formula	symmetry	case	measured	functional	remark	ionization potential [eV]
cubic MgCuP	F-43m, no. 216	(110)-oriented surface, film 4.1 angstroms in thickness	-	HSE06	-	3.9
trigonal KFeMo₂O₈	P-3m1, no. 164	(10-10)-oriented surface, film 14.8 angstroms in thickness	-	PBEsol	-	5.4
trigonal MgHgBeS₃	P3m1, no. 156	(11-20)-oriented surface, film 7.7 angstroms in thickness	-	PBEsol+D3	-	5.8
monoclinic ordered In₀.₅Ga₁.₅NAs	Cm, no. 8	(010)-oriented surface, film 5.4 angstroms in thickness	-	r2SCAN	-	5.1
orthorhombic ordered Mg₀.₅Cd₀.₅S	Pna2₁, no. 33	(100)-oriented surface, film 7.1 angstroms in thickness	-	r2SCAN	-	6.5
monoclinic Ga₅NPAs₃	Cm, no. 8	(010)-oriented surface, film 3.8 angstroms in thickness	-	HSEsol	-	6.0
monoclinic ordered Sb₂Se₀.₅Te₂.₅	P2/m, no. 10	free-standing 2D crystal, thickness 1 layer	-	rev-vdW-DF2	-	5.1
InGa2Al2P5	I-4m2	(100) surface, 7.8 Å film	-	r²SCAN+D3(BJ)	-	5.6
Cu2HfS2Se	C2/m	(001) surface, 13.3 Å film	-	r2SCAN	-	4.6
KCd2Zn2As3	R-3m	(11-20) surface, 10.5 Å film	-	HSE06	-	4.3
cubic LiI	-	(110)-oriented surface, film 8.4 angstroms in thickness	LiI (Fm-3m): ionisation energy = 7.3 eV (photoemission threshold)	r2SCAN	-	6.2
HgZn3STe3	Amm2	(010) surface, 17.0 Å film	-	HISS	-	6.0
monoclinic ordered AlP₀.₈As₀.₂	Cm, no. 8	(010)-oriented surface, film 5.8 angstroms in thickness	-	r²SCAN+D4	-	5.7
BaAgSbSe3	P21/m	(010) surface, 6.3 Å film	-	optB88-vdW	-	4.5
Ca2MgO3	Immm	(001) surface, 9.8 Å film	-	HSE06	-	4.1
La3NPSb	P21/m	(110) surface, 11.5 Å film	-	AM05	-	3.1
α-TeO₂	P4₁2₁2, no. 92	(101)-oriented surface, film 12.2 angstroms in thickness	-	PBEsol	-	6.1
rhombohedral Mg₂BiN	R-3m, no. 166	(11-20)-oriented surface, film 6.6 angstroms in thickness	-	r2SCAN	-	3.8
orthorhombic UO₃	P2₁2₁2₁, no. 19	(100)-oriented surface, film 10.4 angstroms in thickness	-	PBEsol	-	7.0
monoclinic ordered In₀.₂Ga₀.₆Al₀.₂P	Cm, no. 8	(010)-oriented surface, film 5.9 angstroms in thickness	-	LDA	-	5.6
CaS₂O₆	-	free-standing 2D crystal	-	MS1	-	8.6
Al5NP3As	Imm2	(100) surface, 7.5 Å film	-	HSE06	-	5.7
monoclinic Ca₂HgBr₆	C2/m, no. 12	free-standing 2D crystal, 2 ML	-	HSE06+D3(BJ)	-	7.9
orthorhombic V₂O₅	Pmmn, no. 59	(100)-oriented surface, film 7.1 angstroms in thickness	-	PBEsol	-	7.6
monoclinic Cu₂HgGeS₃Te	Cm, no. 8	(010)-oriented surface, film 11.9 angstroms in thickness	-	HSE06	-	6.1
monoclinic CuSbS₂	C2/c, no. 15	(001)-oriented surface, film 10.6 angstroms in thickness	CuSbS2 (phase not stated): ionisation energy = 4.98 eV (surface cleaned in vacuo, thermally treated, XPS)	HSE06	doubtful	5.2
trigonal AsP	P3m1, no. 156	free-standing 2D crystal, thickness 1 layer	-	rVV10	doubtful	6.2
Te2O3F2	P-1	sheet, 1 layer	-	r²SCAN+rVV10	-	7.6
monoclinic AgAuCl₄	C2/c, no. 15	free-standing 2D crystal, thickness 1 layer	-	HISS+SOC	-	8.4
orthorhombic BiAlO₃	Pcca, no. 54	(001)-oriented surface, film 9.8 angstroms in thickness	-	HSE06	-	5.9
CuBiSeTe	-	free-standing 2D crystal	-	vdW-DF3-opt2	-	5.1
rhombohedral YZnPS	R-3m, no. 166	free-standing 2D crystal, thickness 1 layer	-	HSE06+D3	-	6.7